First-principles data

compound; method; result
Ge(111)/Zr2N2S(0001) heterojunction; r²SCAN+rVV10 with HSE06 band edges; "VBO (Ge relative to Zr2N2S) 1.19 eV; CBO (Ge relative to Zr2N2S) 0.43 eV"
Ge/Hg0.0625Zn0.75Cd0.1875S0.25Se0.75 on Ge(110); HSE06 + SOC; "VBO (Ge relative to Hg0.0625Zn0.75Cd0.1875S0.25Se0.75) 1.500 eV; computed bandgap of Ge 0.716 eV; computed bandgap of Hg0.0625Zn0.75Cd0.1875S0.25Se0.75 2.007 eV"